Calculated properties

1. FeAlSi (I4mm), Ni substituting for Al, 1 in 9: r²SCAN near-Fermi-level density of states (DOS, window half-width ≈ 0.4 eV) 0.191 states/eV per atom, spin polarization near the Fermi level 41.34 %, M_tot per cell 6.001 μB, highest spin moment of any atom 1.014 μB
2. triclinic Al5Ag4 (P-1, #2), (100)-oriented surface, 8.1 Å film: HSE06 calculated bandgap energy 0.00 eV
3. TiWO3 (C2/m), (001) surface, 13.3 Å film: MS0 near-Fermi-level density of states (DOS, window half-width ≈ 0.2 eV) 0.571 states/eV per atom
4. tetragonal FeTa5 (P4/mmm, #123), (110)-oriented surface, 9.0 Å film: HSE06 (remark: doubtful: it includes the strain energy of another functional's geometry) specific surface energy 2.66 J m-2